Calculated properties

According to DD-r2SCAN, carbon in an interstitial position (C<sub>i</sub>) in Ge (net spin 0 μB at charge 0 and 1 μB at charge -1) (remark: the spin is unsure) has a (0/-) acceptor level above the valence band of 0.46 eV and a (0/-) acceptor level below the conduction band of 0.24 eV.
According to HISS, nitrogen on the aluminum site (N<sub>Al</sub>) in AlN (net spin 1 μB at charge -1 and 2 μB at charge -2) (remark: this method missed its lab check) has a (-/2-) double acceptor level above the valence band of 3.68 eV and a (-/2-) double acceptor level below the conduction band of 2.93 eV.
According to HISS, a vacancy–magnesium defect pair (V<sub>C</sub>–Mg<sub>Si</sub>) in 4H-SiC (on the hexagonal site of C and the quasi-cubic site of Si, net spin 1 μB at charge -1 and 0 μB at charge -2, in a metastable form at charge -1) (remark: this method missed its lab check) has a (-/2-) double acceptor level above the valence band of 3.25 eV and a (-/2-) double acceptor level below the conduction band of 0.43 eV.
According to r2SCAN+rVV10, Hf-substitutional Mo in freestanding ML 1T-HfS<sub>2</sub> (remark: such values missed their lab check) has a (2+/+) double donor level above the valence band of -0.28 eV, a (2+/+) double donor level below the conduction band of 1.91 eV, an absolute (+2/+1) transition level (vacuum level = 0) of -6.99 eV, a (+/0) donor level above the valence band of 0.14 eV, a (+/0) donor level below the conduction band of 1.48 eV and an absolute (+1/0) transition level (vacuum level = 0) of -6.56 eV.